{"compound": "Si on C's site near the interface of SiO2 on 4H-SiC(11-20)", "system": "3.7 Å into the 4H-SiC from interface 2, at a site bonded to 4 Si", "method": "r2SCAN", "remark": "one site in one model; a metastable level in HSE06; includes a wider rearrangement of the stack; not converged with the cell's size; the same calculation in HSE06 missed its lab check", "thermodynamic charge-state transition energy (+1/0) measured from the valence band top of 4H-SiC [eV]": 0.70}